Computed values

r2SCAN meta-GGA gives the (100) face of Ba₂Si₅N₈ (space group No. 31) (terminated by half a plane of Si₂N₄ over Ba₂Si₃N₄, from the bulk band edges) an ionisation energy of 5.2 eV. r2SCAN with HSE06 band edges predicts that the Nb_Ti defect in TiSn₇O₁₆ (space group No. 71) (remark: further charges may be stable) has a free-to-bound emission linewidth at room temperature (hole capture in charge state 0) of 0.60 eV. r2SCAN with HSE06 band edges gives dysprosium at the tin position in Sn3GeO8 (space group Immm) (Wyckoff site 2a, (x, y, z) = (0, 0, 0), atomic chemical potentials minimizing the defect formation energy) (remark: further charges may be stable) a ΔHf (EF = E_VBM + Eg/2) of 2.62 eV. HSE06 hybrid DFT gives F_O–Y_Zr in monoclinic zirconia (space group No. 14) an Eb for F_O⁺ + Y_Zr⁰ -> (F_O-Y_Zr)⁺ (isolated defects minus complex) of 0.23 eV, an Eb for F_O⁺ + Y_Zr⁻ -> (F_O-Y_Zr)⁰ (isolated defects minus complex) of 0.44 eV and an Eb for F_O⁰ + Y_Zr⁻ -> (F_O-Y_Zr)⁻ (isolated defects minus complex) of 0.33 eV. r2SCAN meta-GGA predicts that the (100) face of PaPt₅ (space group No. 216) (terminated by half a plane of Pt over 2 Pt) has a work function φ of 5.2 eV. r2SCAN meta-GGA predicts that the (001) surface of MgZr2Ag (space group P4mm) (ending in Mg over Zr) has a work function φ of 3.0 eV. HSE06 hybrid DFT predicts that Sr on Ag's site in Ag2InGaO4 (space group P-3m1) has a (+/0) thermodynamic transition level above the valence band edge of 1.70 eV and a (+/0) thermodynamic transition level below the conduction band edge of 0.05 eV. HSE06 hybrid DFT gives the Mg_Al defect in CaFe2O4-type magnesium aluminate (multiplicity 4, Wyckoff letter c, fractional position 0.06, 0.25, 0.38) (remark: further charges may be stable) a (0/−) thermodynamic transition level above the valence band edge of 0.79 eV and a (0/−) thermodynamic transition level below the conduction band edge of 6.35 eV. r2SCAN+rVV10 with HSE06 band edges predicts that the Zn_Ga defect in MgGa₂Se₂S₂ (space group No. 166) has a no. of unpaired e⁻ (charge +1) of 0.00, a no. of unpaired e⁻ (charge 0) of 1 and a no. of unpaired e⁻ (charge -1) of 0.00. HSE06 hybrid DFT predicts that Si_In–Zn_In in bixbyite indium oxide (remark: the host may rearrange around Si_In–Zn_In(+2); the host may rearrange around Zn_In(+1)) has an Eb for Fermi level at the host's own trapped hole's level (isolated defects minus complex) of 0.50 eV. r2SCAN meta-GGA gives the (100) surface of V2W2Mo3 (space group C2/m) (ending in V over Mo) an E_surf of 3.4 J m⁻². r2SCAN meta-GGA predicts that the (001) face of ThMoB₄ (space group No. 65) (terminated by ThMo over 4 B) has a work function φ of 3.9 eV. HSE06 hybrid DFT predicts that Cd_In–Cd_In in zinc-blende indium phosphide (remark: the host may rearrange around Cd_In–Cd_In(+1); the host may rearrange around Cd_In–Cd_In(0)) has a metastable (+/0) thermodynamic transition level above the valence band edge of 0.07 eV and a metastable (+/0) thermodynamic transition level below the conduction band edge of 1.29 eV. r2SCAN with HSE06 band edges predicts that P on Si's site in Ag2SiSe3 (space group P21/c) (remark: further charges may be stable) has a (+/−) thermodynamic transition level above the valence band edge of 0.90 eV and a (+/−) thermodynamic transition level below the conduction band edge of 0.78 eV. r2SCAN with HSE06 band edges predicts that the Vac_Ba defect in rhombohedral barium cyanamide (remark: further charges may be stable; By its imaginary polar vibration the perfect crystal would distort at 0 K, and these numbers are for the undistorted form) has a (−/2−) thermodynamic transition level above the valence band edge of 1.55 eV and a (−/2−) thermodynamic transition level below the conduction band edge of 1.74 eV. r2SCAN meta-GGA predicts that the (100) face of YB₂C (space group No. 55) (terminated by C over B) has a work function φ of 4.5 eV. r2SCAN meta-GGA predicts that the (111) face of MgNi₃C (space group No. 221) (terminated by C over MgNi₃) has a work function φ of 4.6 eV. r2SCAN meta-GGA predicts that Ca₃ZnO₄ (space group No. 123) has a formation enthalpy of -2.7 eV per atom. r2SCAN+rVV10 gives MgCdTe₂ (space group No. 115) a cell volume per atom of 34 Å³ per atom. r2SCAN meta-GGA gives a dilute Nb impurity in Ni₃PtSi₄ (space group No. 11) (remark: it replaces Pt) a solution energy E_sol at solute saturation of 1.68 eV and a ΔV of 3.3 Å³ per solute atom. HSE06 hybrid DFT predicts that B_Si–La_Hf in hafnium silicate (space group No. 141) (remark: the host may rearrange around B_Si–La_Hf(+1)) has an Eb for B_Si⁺ + La_Hf⁰ -> (B_Si-La_Hf)⁺ (isolated defects minus complex) of 1.28 eV. r2SCAN meta-GGA predicts that the (100) surface of Mg3ZnIn2 (space group P4/mmm) (ending in Mg (out of 3 Mg) over 2 In (out of ZnIn2) and 3 Mg and, on the other side, ending in Zn (out of ZnIn2) over 2 Mg (out of 3 Mg) and ZnIn2) has a mean E_surf of 0.71 J m⁻² and a tensile surface stress averaged over both faces and all in-plane directions of 0.9 N/m. HSE06 hybrid DFT gives O_C–Vac_Si in 4H-silicon carbide a (+/0) thermodynamic transition level above the valence band edge of 1.02 eV, a (+/0) thermodynamic transition level below the conduction band edge of 2.12 eV, a (0/−) thermodynamic transition level above the valence band edge of 1.97 eV, a (0/−) thermodynamic transition level below the conduction band edge of 1.17 eV, a (−/2−) thermodynamic transition level above the valence band edge of 2.33 eV and a (−/2−) thermodynamic transition level below the conduction band edge of 0.81 eV. r2SCAN with HSE06 band edges predicts that the F_O defect in silver monofluorophosphate (space group No. 15) (8f position, fractional coordinates 0.15, 0.15, 0.11, synthesis conditions most favouring the defect) (remark: further charges may be stable) has a ΔEf(q = +1) with the Fermi energy at the VBM of -0.45 eV.